First-principles data

When Cd migration by the vacancy mechanism in Ni2Al3 (P-3m1) (starting from Cd on Ni's site and a vacancy of Ni, whose lowest pair has Cd moved to Al's site, rich limits set by the pure elements or spontaneous vacancies, ignoring other compounds) is calculated with RPBE on r²SCAN geometries (remark: the same calculation in r2SCAN missed its lab check; an upper bound; diffusion in real samples may be far faster), the activation energy of diffusion with equilibrium vacancies, Ni-rich is 3.80 eV and the activation energy of diffusion with equilibrium vacancies, Al-rich is 2.31 eV.
When vacancy-assisted Hf migration in titanium monosilicide (Pnma, orthorhombic) (on the Ti site, paired with a V_Ti, axes b < c < a, rich limits from the pure elements or spontaneous vacancy formation, competing phases ignored) is calculated with RPBE on r²SCAN geometries (remark: the same calculation in r2SCAN missed its lab check; diffusion in real samples may be far faster), the activation energy of diffusion with equilibrium vacancies, Ti-rich is 6.30 eV and the activation energy of diffusion with equilibrium vacancies, Si-rich is 4.83 eV.
When V_Pd migration in palladium silicide (P6̄2m, hexagonal) (self-diffusion, X-rich limits taken at the pure elements or where vacancies form spontaneously, without other compounds of the system) is calculated with optB86b-vdW on r²SCAN geometries (remark: the same calculation in r2SCAN missed its lab check; diffusion in real samples may be far faster), the activation energy of diffusion with equilibrium vacancies, Pd-rich is 2.65 eV and the activation energy of diffusion with equilibrium vacancies, Si-rich is 1.64 eV.
When Os migration by the vacancy mechanism in Nb4N3 (I4/mmm) (on Nb's site, paired with a vacancy of Nb, rich limits set by the pure elements or spontaneous vacancies, ignoring other compounds) is calculated with RPBE on r²SCAN geometries (remark: the same calculation in r2SCAN missed its lab check; diffusion in real samples may be far faster), the activation energy of diffusion with equilibrium vacancies, Nb-rich is 4.27 eV and the activation energy of diffusion with equilibrium vacancies, N-rich is 2.90 eV.
When vacancy-assisted Sn migration in niobium trialuminide (I4/mmm, tetragonal) (Al sublattice, paired with V_Al, rich limits at the elemental references or the onset of spontaneous vacancy formation, other compounds not considered) is calculated with r2SCAN (remark: this method missed its lab check; diffusion in real samples may be far faster), the activation energy of diffusion with equilibrium vacancies, Nb-rich is 2.49 eV and the activation energy of diffusion with equilibrium vacancies, Al-rich is 3.13 eV.
When vacancy-assisted Au migration in ditungsten carbide (P3̄1m, trigonal) (W sublattice, paired with V_W, rich limits at the elemental references or the onset of spontaneous vacancy formation, other compounds not considered) is calculated with optB86b-vdW on r²SCAN geometries (remark: the same calculation in r2SCAN missed its lab check; diffusion in real samples may be far faster), the activation energy of diffusion with equilibrium vacancies, W-rich is 4.29 eV and the activation energy of diffusion with equilibrium vacancies, C-rich is 4.21 eV.
When vacancy-assisted Rh migration in Al1 Os1 (Pm3̄m, cubic) (Os sublattice, paired with V_Os, rich limits at the elemental references or the onset of spontaneous vacancy formation, other compounds not considered) is calculated with r2SCAN (remark: this method missed its lab check; diffusion in real samples may be far faster), the activation energy of diffusion with equilibrium vacancies, Os-rich is 4.30 eV and the activation energy of diffusion with equilibrium vacancies, Al-rich is 3.42 eV.
When Zn migration by the vacancy mechanism in RuSi (Pm-3m) (on Si's site, paired with a vacancy of Si, rich limits set by the pure elements or spontaneous vacancies, ignoring other compounds) is calculated with r2SCAN (remark: this method missed its lab check; may not be converged with the cell's size; diffusion in real samples may be far faster), the activation energy of diffusion with equilibrium vacancies, Ru-rich is 2.28 eV and the activation energy of diffusion with equilibrium vacancies, Si-rich is 2.55 eV.
We ran PBEsol on r²SCAN geometries on vacancy-assisted Cu migration in rhodium silicide (Pnma, orthorhombic) (at a Rh lattice site with a paired Rh vacancy, cell axes ordered b < a < c, rich limits bounded by the pure elements or by spontaneously forming vacancies, no competing compounds included) (remark: the same calculation in r2SCAN missed its lab check; an upper bound; diffusion in real samples may be far faster) and found that its activation energy of diffusion with equilibrium vacancies, Rh-rich is 5.50 eV and its activation energy of diffusion with equilibrium vacancies, Si-rich is 3.73 eV.
When vacancy-assisted Y migration in Al3 Ru2 (I4/mmm, tetragonal) (Al sublattice, paired with V_Al, rich limits at the elemental references or the onset of spontaneous vacancy formation, other compounds not considered) is calculated with optB86b-vdW on r²SCAN geometries (remark: the same calculation in r2SCAN missed its lab check; an upper bound; diffusion in real samples may be far faster), the activation energy of diffusion with equilibrium vacancies, Ru-rich is 3.14 eV and the activation energy of diffusion with equilibrium vacancies, Al-rich is 4.25 eV.